DFT results

According to HSE06 (partly with r²SCAN force constants) + T-matrix and Boltzmann transport, tellurium replacing carbon in 4H-SiC (polytype 4H, quasicubic carbon lattice site, 1×10^20 charge-neutral defects per cm³) (remark: the same calculation in r2SCAN missed its lab check; from a small supercell, whose images affect the defect strongly) has a lattice thermal conductivity at 300 K (perpendicular to c) of 145 W/(m K) and a lattice thermal conductivity at 300 K (along c) of 131 W/(m K).